First-principles data

According to r2SCAN, an O atom (bonded to 1 In and 2 Ga; 3.62 Å from the defect) at an O vacancy holding one H (charge -1; as H on metal; the missing O was bonded to 2 In and 1 Zn; nearest metals In at 2.0 Å, In at 2.1 Å, Zn at 2.7 Å, Zn at 3.5 Å and In at 3.6 Å) in a-InGaZnO4 (low density, 5.53 g/cc) (remark: such values missed their lab check; a learned potential made the glass; it may ionize in a larger cell; metals trap two of the electrons, and in HSE06 such forms are almost never as stable as charge +1) has a ¹⁷O quadrupole coupling constant (C_Q) of 5.56 MHz and an electric field gradient asymmetry parameter of 0.02.